Simulation summary

Task: estimate the rev-vdW-DF2 result for one Mg atom adsorbed on the Ta-terminated side of a clean θ-TaN(0001) slab.
Answer: d_min(adatom–Ta) at the lowest-energy adsorption site 2.90 Å, z_ad − z_top(clean) at the lowest-energy site 2.33 Å, Bader partial charge at the energetically preferred site 0.97 e and magnitude of the adatom's Hirshfeld magnetic moment (spin only) at the lowest-energy site 0.00 Bohr magnetons

Task: estimate the transition-state theory on optB88-vdW//r2SCAN+rVV10 result for the reaction AlEt3 → AlEt2* + Et* (AlEt3 = triethylaluminium) at a full inhibitor layer of butanethiol (bound by BuSH → C4H9S* + ½ H2; 5.9 per nm²), less one molecule per cell, on bare (110) face of molybdenum (surface cell area 1.54 nm², p = 10 Pa) (remark: not checked against measurements; from a constrained structure, not a true saddle; the inhibitors move aside, over an unknown barrier; the top may be a constrained point on the way into the layer; with estimated vibrations).
Answer: log10 of the rate constant from the adsorbed state in s⁻¹ at 250 °C -24.6

Q: What does ωB97M-V//ωB97X-D3(BJ) give for the gas-phase dissociative ionization e⁻ + SrCp → Sr⁺ + Cp + 2 e⁻ (remark: not checked against measurements)?
A: The 0 K thermochemical threshold energy is 8.63 eV.

Task: estimate the DFT-r2SCAN result for orthorhombic (oIII, Pca2_1) Hf0.25Zr0.75O2 with 4.69% of its oxygen sites left vacant without charge compensation (no applied stress, one quasirandom Zr24Hf8O61 supercell, single-domain homogeneous reversal by way of the T phase (P4_2/nmc)) (remark: the same calculation in r2SCAN+rVV10 missed its lab check; real films switch at far lower fields).
Answer: ideal coercive field from the steepest point of the switching energy profile, forward 12.4 MV/cm and homogeneous-switching coercive field from the path's steepest slope, backward 12.4 MV/cm